Computed values

[r2SCAN+U+rVV10] NiSeO₂ [#5]: electron effective mass m* (in-plane) = 2.3 m0, conduction-band density-of-states effective mass = 1.9 m0, effective density of states in the conduction band at room temperature = 6.5e+19 cm⁻³, energy difference from the first conduction band to the next with the same spin = 0.34 eV, hole mass = 3.2 m0, in-plane m_h* = 2.3 m0
[HSE06] PaLiAsN [#129]: calculated direct band gap = 0.49 eV, calculated band gap including spin-orbit coupling = 0.28 eV, calculated SOC-corrected minimum direct gap = 0.36 eV